Calculated properties

formula & space group & system & experiment & method & result \\
\hline
Nb1 W3(211) slab & Fm3̄m, no. 225 & - & - & r2SCAN meta-GGA & workfunction 4.10 eV \\
Be2 H1 P1 & R3̄m, no. 166 & - & - & r2SCAN meta-GGA & calculated smallest direct gap 2.82 eV \\
Cd1 Ge1 In2 N4 & I4̄2m, no. 121 & - & - & r2SCAN meta-GGA & formation energy from the elements -0.09 eV per atom \\
Hg1 Se3 & C2, no. 5 & - & - & r2SCAN+rVV10 & average volume per atom 26.4 Å^3/atom \\
Ca2GaAlO5 & Ima2 & - & - & r2SCAN meta-GGA & shear modulus 77 GPa; Young modulus 198 GPa \\
F8 S1 Si1 & P4̄, no. 81 & - & - & HSE06+D3 & magnetization M 0.00 Bohr magnetons per atom \\
Se2 Sn1 & R3̄m, no. 166 & - & Se2 Sn1 (P-3m1): formation enthalpy -124.7 kJ/mol (298 K) & r2SCAN+rVV10 & formation energy from the elements -0.44 eV per atom \\
Bi3 Ge3 La1 S3 Se9 & R3c, no. 161 & - & - & Boltzmann equation in r2SCAN & proportion of the phonon thermal conductivity due to interband tunnelling at 300 K in r2SCAN 41 %; max/min LTC anisotropy at 300 K (DFT-r2SCAN + BTE) 1.01; κ_lat along the lowest-conductivity axis (T = 300 K, BTE, r²SCAN) 0.39 W/(m K); mode-averaged phonon linewidth normalized by frequency at 300 K with the r2SCAN meta-GGA 3.7 %; orientation-averaged phonon thermal conductivity at 300 K from r²SCAN Boltzmann transport calculations 0.39 W/(m K) \\
Al3 Ca2 N19 Zr14 & P3m1, no. 156 & - & - & r2SCAN meta-GGA & formation energy from the elements -1.83 eV per atom \\
Zr2CoNiGeSb & I212121 & (103) surface, no spin & - & r2SCAN meta-GGA & surface energy per unit area 2.03 J/m^2 \\
LaLuTe2 & R-3m & - & - & r2SCAN+rVV10 & formation energy from the elements -1.57 eV per atom \\
Au1 Li1 & F4̄3m, no. 216 & - & - & r2SCAN with independent particles and G0W0's gap, at long wavelengths & IPA birefringence Δn(0) in the static limit 0.000; zero-frequency IPA refractive index n(0) 2.42 \\
In3 S4 & Fd3̄m, no. 227 & - & - & r2SCAN meta-GGA & intrinsic resistivity at 300 K 145.2 μΩ·cm \\
Cu2(NH3)4SO4 & I-4 & - & - & r2SCAN+U & calculated energy band gap 3.42 eV \\
NiAs2S4 & P21/c & - & - & HSE06+D3 & formation energy from the elements -0.21 eV per atom \\
Ca1 O3 Sn1(100) slab & Pnma, no. 62 & - & - & r2SCAN meta-GGA & surface energy per unit area 1.49 J/m^2 \\
Cu1 O3 Ta1 & R3̄c, no. 167 & temperature: 300 & - & Boltzmann equation in r2SCAN+U & mean phonon thermal conductivity κph at 300 K calculated using r2SCAN with a Hubbard U correction 5.42 W/(m K); κ_lat along the lowest-conductivity axis (T = 300 K, BTE, r²SCAN+U) 5.10 W/(m K); ratio of maximum to minimum directional lattice thermal conductivity at 300 K from the Boltzmann transport equation with r2SCAN+U 1.19; average frequency-normalised phonon broadening at 300 K at the r2SCAN+U level 3.9 %; κC/(κP + κC) at T = 300 K (r2SCAN+U phonon BTE) 10.90 % \\
Pb2ZrTiO6 & P4mm & - & - & r2SCAN meta-GGA & magnetization M 0.00 Bohr magnetons per atom \\
MgAu2O4 & C2/c & temperature: 300 & - & Boltzmann equation in r2SCAN & average lattice thermal conductivity at 300 K (r2SCAN) 5.72 W/(m K); κ_lat along the lowest-conductivity axis (T = 300 K, BTE, r²SCAN) 4.85 W/(m K); max/min LTC anisotropy at 300 K (DFT-r2SCAN + BTE) 1.50; mode-averaged phonon linewidth normalized by frequency at 300 K with the r2SCAN meta-GGA 2.4 %; relative coherence contribution to the lattice thermal conductivity at 300 K (BTE, r2SCAN) 5.23 % \\
Ge1 Se2 & C2/c, no. 15 & - & Ge1 Se2 (amorphous): optical gap 2.1 eV (298 K) & HSE06+D3 & calculated energy band gap 1.74 eV \\
calcite-type AlBO₃ & - & - & - & r2SCAN's harmonic phonons, and in part a learned potential's expansion of a structure that it relaxed and DFT didn't & zero-point correction to Eg calculated with r2SCAN phonons -779 meV; band gap renormalization at 300 K relative to the static lattice (r2SCAN phonons) -834 meV; dE_g/dT near 300 K (r2SCAN phonons) -0.482 meV/K \\
zinc-blende CdS & - & - & CdS (greenockite, P63mc): bulk modulus 60.7 GPa (single crystal, 298 K, adiabatic, constant electric field) & r2SCAN meta-GGA & incompressibility 61 GPa \\
Cs3 Rb1 S3 Te3(11̄1) slab & P1, no. 1 & - & - & r2SCAN+rVV10 & surface energy per unit area 0.25 J/m^2 \\
Ca9Pd & R-3 & - & - & r2SCAN meta-GGA & ρ 1.94 g/cm³; E_hull (compound itself excluded from the hull) 8 meV atom⁻¹; cohesive energy of the solid 2.45 eV per atom; density of states at the Fermi level 1.01 per eV per atom \\
Ge1 Nb5 Sb2 & I4/mcm, no. 140 & - & - & r2SCAN+rVV10 & formation energy from the elements -0.41 eV per atom \\
KAlO2 & Pna21 & - & - & r2SCAN+rVV10 & magnetization M 0.00 Bohr magnetons per atom \\
Al3 Be17 Co4 & I4̄2m, no. 121 & - & - & r2SCAN meta-GGA & shear modulus 158 GPa; Young modulus 356 GPa \\
Mg2 N2 Zn1(112̄0) slab & P3m1, no. 156 & - & - & r2SCAN meta-GGA & ionization energy 4.21 eV \\
Co2 Ga1 Ni1 Sn2 & Cmmm, no. 65 & - & - & r2SCAN meta-GGA & incompressibility 123 GPa \\
N3 Ta1 W1 Zn1 & P3m1, no. 156 & - & - & HSE06 hybrid DFT & calculated energy band gap 0.00 eV \\
MgSn4Te5 & C2/m & - & - & r2SCAN+rVV10 & ρ 6.14 g/cm³; E_hull (compound itself excluded from the hull) 25 meV atom⁻¹; cohesive energy of the solid 3.23 eV per atom \\
CoIr4 & I4/m & - & - & r2SCAN meta-GGA & calculated energy band gap 0.00 eV \\